When ordered K0.5Na0.5Bi (space group P4/mmm) is calculated with r2SCAN+rVV10, for the best-conducting or the mean polarisation, the first plasmon energy Ep (best-conducting or mean polarisation) is 3.67 eV.